Simulation summary

RhPd₈ (I4/mmm, #139), (100) surface plane, film 8.2 angstroms in thickness by r2SCAN+SOC => N(E) within ~0.2 eV of EF 2.179 states/eV per atom
Ir₂NiO₆ (P4₂/mnm, #136), (001) surface plane, film 9.2 angstroms in thickness by DFT (PBEsol) => N(E) within ~0.2 eV of EF 0.692 states/eV per atom, degree of spin polarisation around EF 15.60 %, maximum spin magnetic moment on a single atom 0.951 Bohr magnetons
Mg₄Pt₅Cu (P4/mmm, #123) by r2SCAN+SOC => N(E) within ~0.2 eV of EF 0.256 states/eV per atom
Sc₂S (P4/nmm, #129), (101) surface plane, film 10.1 angstroms in thickness by DFT (PBEsol) => N(E) within ~0.2 eV of EF 1.100 states/eV per atom